DFT results

At the SG4 level, Si substituting for C (site 2 of 2) in W4C3 in I4/mmm (1 in 15) (remark: doubtful: it includes the strain energy of another functional's geometry) shows a substitution energy E_sub of 3.15 eV.
According to HSE06, Zn incorporated on the Al sublattice (next to 12 Ag) in Ag7Al3 in No. 2 (substitution level 1/9) (remark: doubtful) has a substitution energy E_sub of 0.04 eV.
According to MACE-MPA-0 (machine-learned potential), Pb incorporated on the Bi sublattice in Pd9CuBi2 in No. 123 (substitution level 1/4) has a substitution energy E_sub of 0.00 eV.
At the SCAN level, Se incorporated on the Te sublattice (site 3 of 3) in GeBi4STe6 in No. 164 (substitution level 1/18) (remark: doubtful: it includes the strain energy of another functional's geometry) shows a substitution energy E_sub of -0.21 eV.
At the HSE06 level, S incorporated on the O sublattice (next to 2 Cu) in YCuO3 in No. 57 (substitution level 1/24) shows a substitution energy E_sub of 2.23 eV.
According to r²SCAN, In incorporated on the Pb sublattice in BaCaPb in No. 62 (substitution level 1/8) has a substitution energy E_sub of 1.16 eV.
According to PET-OMat-S+D3(BJ) (machine-learned potential), Fe incorporated on the Ga sublattice (site 1 of 6) in InGa6P3As4 in No. 160 (substitution level 1/18) has a substitution energy E_sub of 1.54 eV.
At the PET-OMat-S (machine-learned potential) level, Fe incorporated on the Bi sublattice (site 4 of 4) in Bi8Te3 in No. 12 (substitution level 1/24) (remark: doubtful: it includes the strain energy of another functional's geometry) shows a substitution energy E_sub of 2.56 eV.
At the PET-OMat-S (machine-learned potential) level, P incorporated on the Se sublattice in MnFe3Se4 in No. 111 (substitution level 1/16) (remark: doubtful) shows a substitution energy E_sub of 0.11 eV.
According to PET-OMAD-S (machine-learned potential), Br incorporated on the I sublattice (site 2 of 2) in GaI2 (gallium diiodide) in No. 5 (substitution level 1/16) has a substitution energy E_sub of -0.42 eV.
According to PET-OMat-S (machine-learned potential), Si incorporated on the Ge sublattice (8-fold site) in Pd25Ge9 in No. 147 (substitution level 1/9) has a substitution energy E_sub of -0.55 eV.
At the GGA-PBEsol level, Fe substituting for Ti in beta-Ti3Au in Pm-3n (1 in 24) shows a substitution energy E_sub of 0.35 eV.
According to rev-vdW-DF2, C incorporated on the Si sublattice in Sc4Si3 in No. 220 (substitution level 1/12) (remark: doubtful: it includes the strain energy of another functional's geometry) has a substitution energy E_sub of 1.50 eV.
At the r²SCAN level, Bi incorporated on the Te sublattice in HfSTe in No. 164 (substitution level 1/8) (remark: doubtful: it includes the strain energy of another functional's geometry) shows a substitution energy E_sub of 1.70 eV.
At the HSE06 level, P incorporated on the C sublattice (next to 1 Cr and 5 Mo) in Mo5CrC6 in No. 44 (substitution level 1/12) shows a substitution energy E_sub of 0.58 eV.
According to r2SCAN+rVV10, Ta incorporated on the Sn sublattice in rutile tin dioxide (substitution level 1/8) (remark: doubtful: it includes the strain energy of another functional's geometry) has a substitution energy E_sub of -2.55 eV.
At the r2SCAN+SOC level, Ta incorporated on the Ti sublattice in Hf4TiC5 in No. 87 (substitution level 1/4) (remark: doubtful: it includes the strain energy of another functional's geometry) shows a substitution energy E_sub of -0.12 eV.
According to r²SCAN, Mg incorporated on the In sublattice (next to 4 Ag and 6 Au) in Au3Ag2In3 in No. 12 (substitution level 1/9) has a substitution energy E_sub of -0.73 eV.
According to HSE06, Sn substituting for As in Cu3AsS2Se2 in Fmm2 (1 in 4) (remark: doubtful: it includes the strain energy of another functional's geometry) has a substitution energy E_sub of -0.79 eV.
According to HSE06, Cd substituting for Al (5-fold site) in Ba2MgAl3Ge4 in C222 (1 in 9) has a substitution energy E_sub of 0.10 eV.
At the r²SCAN level, Cd incorporated on the Zn sublattice (site 1 of 5) in Mg3Zn5Se4Te4 in No. 6 (substitution level 1/10) shows a substitution energy E_sub of 0.08 eV.
At the PET-OMat-S (machine-learned potential) level, Li incorporated on the Mg sublattice (12-fold site) in Mg2Rh in No. 189 (substitution level 1/18) shows a substitution energy E_sub of 0.32 eV.
At the r²SCAN level, Ni incorporated on the Cu sublattice (next to 12 Cu) in AgCu4 in No. 139 (substitution level 1/20) shows a substitution energy E_sub of 0.05 eV.
According to HSE06, Al incorporated on the Sn sublattice in NiCuSn4 in No. 123 (substitution level 1/16) has a substitution energy E_sub of -0.36 eV.